Computed values

According to rev-vdW-DF2, As on the S site (AsS) (next to 3 Ta) in hexagonal MoS₄Ta (P6̄m2, No. 187) (As doping level: 25%) has a density of electronic states g(E) within roughly 0.4 eV on either side of the Fermi level of 0.281 states/eV per atom.

According to GGA-PBEsol, a (100)-oriented surface of tetragonal BLaNiP (P4/nmm, No. 129) (t_film = 6.0 Å) has a workfunction of 3.6 eV.

According to GGA-PBE, the (110) surface of Mn2GaAl (Pmmm) (10.9 Å film) has a surface energy σ of 1.5 J/m2.

At the vdW-DF level, monoclinic AsIn₃NSb (Cm, No. 8) shows a V/N of 28 Å³/atom.

At the PET-OMat-S (machine-learned potential) level, a (110)-oriented surface of tetragonal Co₂MnPd (P4mm, No. 99) (t_film = 7.8 Å) shows a surface energy σ of 1.9 J/m2.

According to PET-OMat-S (machine-learned potential), hexagonal Co₃Ge₂SiTi₃ (P6̄, No. 174) has a V/N of 14 Å³/atom.

At the PET-OMat-S (machine-learned potential) level, the (100) surface of Mo2CoS4 (C2/m) (11.0 Å film) shows a surface energy σ of 2.3 J/m2.

At the GGA-PBEsol level, Ge substituting for As in InAlAsSb (R3m) (1 in 7) shows a lattice parameter along the a axis of 4.272 Å, a lattice constant c of 21.54 Å, an average nearest-neighbor distance at the 4-coordinate dopant site of 2.534 Å and a lattice volume change on a per-atom basis of -0.615 %.

At the GGA-PBE level, a (100)-oriented surface of orthorhombic GeO₄Zr (Cmmm, No. 65) (t_film = 9.8 Å) shows an EA of 6.9 eV.

According to PBE+D3, orthorhombic Ba₂I₂O (Ibam, No. 72) has a calculated width of the largest electronic gap close to EF of 3.301 eV and a calculated ε(lowest unoccupied) − ε(highest occupied) of 3.301 eV.

At the PBE+D3 level, monoclinic Al₅GaSb₆ (Pm, No. 6) shows a calculated width of the largest electronic gap close to EF of 0.959 eV and a calculated ε(lowest unoccupied) − ε(highest occupied) of 0.959 eV.

According to PBE+D3(BJ), monoclinic CoFeO₄ (P2/m, No. 10) has a V/N of 10 Å³/atom.

According to GGA-PBE, a neutral Te antisite on the Se site (TeSe) in monoclinic Pb₄S₂SeTe (P2/m, No. 10) (calculated in a cell of 32 atoms) has an average outward movement of the atoms coordinating the defect site of 0.090 Å and a maximum atomic displacement in the host lattice of 0.092 Å.

According to GGA-PBE, rock-salt LaSb (Fm-3m) has a lattice parameter along the a axis of 6.549 Å, a ρ of 6.165 g cm⁻³, an average nearest-neighbor distance ⟨dNN⟩ of 3.274 Å and a shortest interatomic distance of 3.274 Å. In the lab, it shows a = 6.47 Å (rock-salt).

At the LAK level, trigonal NiPt₄Si₅ (P3m1, No. 156) shows a density of electronic states g(E) within roughly 0.4 eV on either side of the Fermi level of 0.345 states/eV per atom.

At the PBE+D3(BJ) level, a (110)-oriented surface of γ-magnesium silver antimonide (t_film = 6.9 Å) shows a workfunction of 4.4 eV.

According to GGA-PBEsol, monoclinic CGe₂Si₇ (Cm, No. 8) has a calculated VBM–CBM gap of 0.0 eV.

At the r²SCAN+D3(BJ) level, a nanosheet of hexagonal Ga₂SeTe (P6₃mc, No. 186) (N = 3 layers) shows a directionally averaged hole effective mass (harmonic mean) of 1.760 m_e.

At the GLLB-SC level, a nanosheet of orthorhombic germanium monosulfide (Pnma, No. 62) (1 monolayer) shows a directionally averaged hole effective mass (harmonic mean) of 0.349 m_e.

At the LDA level, a (112̄0)-oriented surface of trigonal CGe₃ (P3m1, No. 156) (t_film = 3.6 Å) shows a workfunction of 4.6 eV.

At the PBE0@PBE level, monoclinic Al₃Ga₂InP₆ (Cm, No. 8) shows a calculated VBM–CBM gap of 2.9 eV.

At the vdW-DF-C09 level, a (001)-oriented surface of monoclinic ClNaO₃ (P2₁/m, No. 11) (t_film = 12.4 Å) shows an EA of 2.0 eV.

At the LDA level, the (010) surface of GeSiO4 (P21/c) (6.5 Å film) (remark: doubtful: it includes the strain energy of another functional's geometry) shows a surface energy σ of 1.6 J/m2.

According to HSE06+D3(BJ), a (010)-oriented surface of orthorhombic CaH₄Sr (Pmc2₁, No. 26) (t_film = 20.8 Å) has a VBM depth below vacuum of 4.5 eV.